m-hafnium oxide, Nb_Hf center
functional: r2SCAN with HSE06 band edges
remark: such peaks were too low in GaN; this method missed its lab check on levels
luminescence band maximum for radiative capture of a hole by the defect with charge 0: 3.01 eV